MoF5·CH3CH(CH3)OH adduct preceding gas-phase protolysis to Mo(CH3CH(CH3)O)F4 and HF, spin doublet by r²SCAN-D4//ωB97X-D3(BJ) (remark: not checked against measurements) => relative enthalpy at 298 K (vs. separated reactants) -108.3 kJ/mol
product complex of the gas-phase reaction Hf(MeCp)2(CH3)2 + Si(OH)(CH3)(OSiH3)2 → Hf(OSi(CH3)(OSiH3)2)(MeCp)(CH3)2 + MeCpH, singlet; second reactant: a molecular model of a silanol beside a methyl; surface modeled: a low-k organosilicate; MeCpH: 1-methylcyclopentadiene by PBE0-D3(BJ)//ωB97X-D3(BJ) (remark: not checked against measurements) => relative enthalpy at 298 K (vs. separated reactants) -45.6 kJ/mol